Simulation summary

When a Σ11(332) grain boundary in Cu with S for its roomy atom is calculated with LDA (CP2K, unrelaxed, minimal basis), the specific resistance is 0.43 fΩ m².
We ran LDA (CP2K, on a learned potential's structure) on a (10-11) grain boundary in Ru and found that its specific resistance is 0.2699 fΩ m².